First-principles data

Within LDA+U, monoclinic ordered K0.5Na0.5HTe [Pm] is found to have a calculated energy gap of 1.94 eV.

Within DFT (PBE), γ-MgH2 [Pbcn] (under biaxial strain of +2% in the (001) plane) is found to have a directionally averaged hole effective mass (harmonic mean) of 0.989 m0, a strain energy per atom of 2.192 meV/atom and an average in-plane stress (tensile positive) of 1.861 GPa.

cubic hafnium iron selenide HfFeSe [F-43m] was studied in PET-OMAD-S (machine-learned potential), where its mean atomic volume equals 15.9 Å³ per atom.

tetragonal lead vanadium oxide PbVO3 [P4mm] (under biaxial strain of +1.5% in the (001) plane) was studied in DFT (PBEsol) (remark: doubtful: the gap is so narrow that the bands may be inverted), where its directionally averaged hole effective mass (harmonic mean) equals 4.157 m0.

Within MACE-MPA-0 (machine-learned potential), rhombohedral ordered PbS0.5Se0.5 [R-3m] (remark: without LO-TO splitting) is found to have a highest phonon wavenumber at q = 0 (without LO–TO splitting) of 179 cm-1.

monoclinic ordered Cd0.5Zn0.5S0.125Te0.875 [Cm] (under biaxial strain of +2% in the (100) plane) was studied in Stillinger-Weber (force field), where its mean atomic volume equals 30.4 Å³ per atom.

hcp K [P63/mmc] was studied in DFT (PBEsol) (remark: doubtful), where its unit-cell parameter a equals 4.569 Å, its length of lattice vector c equals 7.652 Å and its avg. NN distance rNN equals 4.569 Å.

Within revPBE, MgTl2C2 [P-3m1] is found to have a near-Fermi-level density of states (DOS, window half-width ≈ 0.2 eV) of 0.399 states/eV per atom.

monoclinic cesium lutetium silver antimonide CsLuAg8Sb4 [C2/m] was studied in PET-OMAD-S (machine-learned potential), where its mean atomic volume equals 22.6 Å³ per atom.

Ga2SeS [P3m1] was studied in PBE0@PBE, where its calculated energy gap equals 2.45 eV.

Within DFT (PBE), orthorhombic Ni5Ga3Pb2 intermetallic [Cmcm] is found to have a maximum spin magnetic moment on a single atom of 0.000 μ_B.

monoclinic SnSiGeAs4 [P2] (under biaxial strain of -1.5% in the (001) plane) was studied in DFT (PBE), where its first-shell Ge bond distance (max.) equals 2.524 Å and its relative change in the (001) interplanar spacing equals 1.301 %.

Within PET-MAD-S 1.6 (machine-learned potential), monoclinic ordered Ge0.5Si0.5O2 [P2_1/c] (under biaxial strain of +2.4% in the (010) plane) is found to have a mean atomic volume of 8.8 Å³ per atom.

Within DFT (LDA), orthorhombic WMo2 intermetallic [Fmmm] is found to have a near-Fermi-level density of states (DOS, window half-width ≈ 0.2 eV) of 0.548 states/eV per atom and an average Fermi velocity of 7.791 10⁵ m/s.

Within rev-vdW-DF2, trigonal indium bismuth sulfide InBiS2 [P3m1] is found to have a unit-cell parameter a of 4.627 Å, a length of lattice vector c of 7.920 Å, a theoretical density of 4.388 g cm⁻³ and an avg. NN distance rNN of 2.688 Å.

Within rev-vdW-DF2, monoclinic tin oxide Sn5O6 [P2_1/c] (+3.6% [001] uniaxial strain) is found to have a mean atomic volume of 18.1 Å³ per atom.